DFT results

Task: estimate the WC result for SnPd2Cu [Fm-3m].
Answer: density of states within about 0.2 eV of the Fermi energy 0.390 states/eV per atom and mean carrier speed at the Fermi energy 9.030 10⁵ m/s

Task: estimate the r2SCAN-L result for SrPdIrGe2 [I-4m2].
Answer: density of states within about 0.2 eV of the Fermi energy 0.578 states/eV per atom

Task: estimate the AM05 result for the Sc-Ru-Pd compound Sc₂RuPd [P4/mmm, #123] (at the lattice parameters of Sc₂RuNi).
Answer: density of states within about 0.2 eV of the Fermi energy 0.312 states/eV per atom

Q: What does mBEEF give for Ga₅NSb₄ [Cm, #8]?
A: The density of states within about 0.2 eV of the Fermi energy is 0.079 states/eV per atom.

Task: estimate the vdW-DF3-opt2 result for ZrAuCl₆ (zirconium gold chloride) [P-1, #2] (-3% biaxial strain in (010), no Poisson relaxation).
Answer: density of states within about 0.2 eV of the Fermi energy 0.562 states/eV per atom, energy relative to the unstrained structure 12.78 meV per atom and average in-plane stress (σxx + σyy)/2 (tensile > 0) -2.965 GPa

Task: estimate the r2SCAN+rVV10 result for the Ag-Pd compound Ag₃Pd [I4/mmm, #139] (at the lattice parameters of Ag₃Cu).
Answer: density of states within about 0.2 eV of the Fermi energy 0.266 states/eV per atom and mean carrier speed at the Fermi energy 11.24 10⁵ m/s

Task: estimate the r2SCAN+SOC result for VNb₂C₂ (vanadium niobium carbide) [Immm, #71].
Answer: density of states within about 0.2 eV of the Fermi energy 0.441 states/eV per atom

Task: estimate the vdW-DF-cx result for the Ti-Hf-Au compound TiHfAu [P-3m1, #164] (at the lattice parameters of TiNbAu).
Answer: density of states within about 0.2 eV of the Fermi energy 1.078 states/eV per atom

Task: estimate the r2SCAN meta-GGA result for MAX-phase V₂GaC (+3.6% [11-20] uniaxial strain).
Answer: density of states within about 0.2 eV of the Fermi energy 0.579 states/eV per atom, energy relative to the unstrained structure 13.23 meV per atom and tension-positive uniaxial stress 9.864 GPa

Task: estimate the BEEF-vdW result for the La-Ru-Sn compound LaRuSn [P4/nmm, #129].
Answer: density of states within about 0.2 eV of the Fermi energy 1.024 states/eV per atom

Task: estimate the PBEsol+SOC result for the Zn-Ni-Au compound Zn₄NiAu [P4/mmm, #123] (at the lattice parameters of Pt₄NiAu).
Answer: density of states within about 0.2 eV of the Fermi energy 0.380 states/eV per atom

Task: estimate the vdW-DF-cx result for the La-Ti-Ni-Pd compound LaTi₂NiPd [I4mm, #107].
Answer: density of states within about 0.2 eV of the Fermi energy 0.965 states/eV per atom

Task: estimate the optPBE-vdW result for HfZrSe₂Te₂ [Cm, #8] ((100)-plane biaxial strain: -3%).
Answer: density of states within about 0.2 eV of the Fermi energy 0.257 states/eV per atom, energy relative to the unstrained structure 16.98 meV per atom and average in-plane stress (σxx + σyy)/2 (tensile > 0) -3.104 GPa

Task: estimate the r2SCAN meta-GGA result for the Hf-Ir-Cu compound HfIrCu₄ [F-43m, #216].
Answer: density of states within about 0.2 eV of the Fermi energy 0.729 states/eV per atom, Drude ħω_p (rms average over x, y and z) 3.552 eV and direction-averaged resistivity scaling figure of merit (ρ0λ) 11.31 10⁻¹⁶ Ω m²

Q: What does DFT-LDA give for In₃Ge (indium germanide) [I4/mmm, #139] (remark: doubtful)?
A: The density of states within about 0.2 eV of the Fermi energy is 0.434 states/eV per atom.

Q: What does r2SCAN-L give for the Nb-Ta-Mo compound NbTa₂Mo [Fm-3m, #225]?
A: The density of states within about 0.2 eV of the Fermi energy is 1.152 states/eV per atom and the mean carrier speed at the Fermi energy is 5.625 10⁵ m/s.